GGA-PBEsol predicts that one adsorbed Ta atom on an Hf(0001) substrate has a distance to the closest Hf atom at the energetically most favorable site of 2.63 angstrom, an adatom height at the lowest-energy site, relative to the outermost atom of the clean surface of 1.90 angstrom and a size of the adatom's Hirshfeld spin moment at its lowest-energy binding site of 1.17 μ_B.